Calculated properties

Within LDA, 1T-TaSe2 in P-3m1, #164 (-2.25% isotropic strain within the (0001) plane) is found to have a minimum optical phonon frequency ω_min at the Γ point (imaginary modes negative) of 159.8 cm-1.
ordered InAs0.5Sb0.5 in P-4m2, #115 (at 4.5 GPa) was studied in BLYP, where its atomic volume equals 31.7 Å³ per atom.
BaSrO2 in R-3m was studied in GGA-PBE (remark: doubtful), where its static relative permittivity equals 34.3.
AlCu in P-6m2, #187 was studied in EAM (force field) (remark: doubtful: it relaxed to a cell whose proportions differ from the given one's by over 8%), where its minimum optical phonon frequency ω_min at the Γ point (imaginary modes negative) equals 115.3 cm-1.
Within GFN1-xTB (tight binding), GeC in P6_3/mmc, #194 (remark: doubtful: it relaxed to a cell whose proportions differ from the given one's by over 8%; without LO-TO splitting) is found to have a highest optical phonon frequency at Γ of 808 cm-1.
Within GGA-PBE, TiSi2O6 in C222, #21 is found to have a unit-cell edge length a of 5.179 Å, a lattice constant b of 9.491 Å, a lattice parameter c of 5.856 Å, a density of 2.308 g/cm³, a nearest-neighbor distance averaged over all atoms of 1.650 Å and a shortest Si–X distance (X in the first shell) of 1.625 Å.
GaSc4YN6 in Cm, #8 was studied in GGA-PBEsol, where its E_f equals -1.66 eV per atom.
Within PET-OMat-S (machine-learned potential), TaWNbSi6 in I4mm, #107 (remark: without LO-TO splitting) is found to have a highest optical phonon frequency at Γ of 402 cm-1.
Sr3Ti2SnO9 in P4/mmm was studied in GGA-PBEsol, where its density equals 5.574 g/cm³, its nearest-neighbor distance averaged over all atoms equals 2.114 Å, its unit-cell edge length a equals 3.956 Å, its lattice parameter c equals 11.83 Å and its ⟨d⟩ from the Sr site to its 12 NNs equals 2.795 Å.
Within MACE-MPA-0 (machine-learned potential), Ti2TaN3 in Cm, #8 (remark: without LO-TO splitting) is found to have a highest optical phonon frequency at Γ of 552 cm-1.
Within r²SCAN, PbCl2 in P4_2/mnm, #136 (same cell size and shape as CaCl2) is found to have a nearest-neighbor distance averaged over all atoms of 2.710 Å and a ⟨d⟩ from the Pb site to its 6 NNs of 2.748 Å.
Al2PbTe4 in I422, #97 was studied in SCAN, where its minimum optical phonon frequency ω_min at the Γ point (imaginary modes negative) equals -56.82 cm-1.